DFT results

compound & symmetry & case & theory & remark & result & lab value \\
\hline
orthorhombic CaSiN$_{2}$ & Pna2$_{1}$ & C$_\text{N}$ center (site 1 of 2), 1 in every 16 substituted & BLYP & - & computed widest gap near the Fermi level 2.642 eV; computed gap between filled and empty levels 0.451 eV & undoped CaSiN2 (orthorhombic, Pbca): optical gap = 4.16 eV (approximate value, diffuse reflection spectrum) \\
orthorhombic Cs$_{3}$NaTe$_{4}$ & Immm & (010) surface, 6.5 Å slab & hybrid DFT (HSE06) & - & computed smallest direct gap 1.830 eV & - \\
tetragonal LaRh$_{2}$P$_{2}$ & P4/nmm & (100) surface, 6.2 Å slab & DFT (PBEsol) & - & work function 3.86 eV & - \\
Mg2Cd3S5 & Imm2 & neutral Cd vacancy (site 1 of 2), 30-atom cell & OFR2 & doubtful: the moment doesn't fit the electron count, so bands are partly filled on this k-mesh & net spin moment of the cell 1.667 μB; largest spin moment on one atom 0.242 μB & - \\
monoclinic Sr$_{6}$S$_{5}$Se & C2/m & (010) surface, 12.7 Å slab & hybrid DFT (HSE06) & - & surface energy 0.88 J/m2 & - \\
LaHfP2 & R-3m & neutral Hf-on-La antisite, 28-atom cell, from the pure elements & hybrid DFT (HSE06) & doubtful: it includes the strain energy of another functional's geometry & defect formation energy 1.95 eV & - \\
tetragonal Pd$_{3}$Ni & I4/mmm & (100) surface, 7.6 Å slab & MS1 & - & net moment 0.53 μB/atom & - \\
monoclinic Mo$_{5}$S$_{3}$Se$_{7}$ & Cm & 2D sheet, layer number N = 1 & HISS+SOC & doubtful & electron affinity 4.08 eV & - \\
rhombohedral HoCsSe$_{2}$ & R$\bar{3}$m & - & DFT (PBEsol) & - & density 6.064 g/cm³; mean distance to the nearest neighbour 3.028 Å; mean distance from Ho to its 6 nearest neighbours 2.858 Å & - \\
hexagonal Sc$_{4}$InGaN$_{2}$ & P$\bar{6}$m2 & neutral N$_\text{i}$ center, simulation box of 32 atoms & DFT (LDA) & - & density of states within about 0.4 eV of the Fermi level 0.487 states/eV per atom & - \\
orthorhombic TiNi$_{3}$Si$_{4}$ & Pmc2$_{1}$ & neutral Vac$_\text{Ni}$ center (12-fold site), simulation box of 32 atoms & vdW-DF3-opt2 & - & density of states within about 0.4 eV of the Fermi level 0.445 states/eV per atom & - \\
orthorhombic LaPt & Cmcm & - & DFT (PBEsol) & - & density of states within about 0.4 eV of the Fermi level 0.680 states/eV per atom & - \\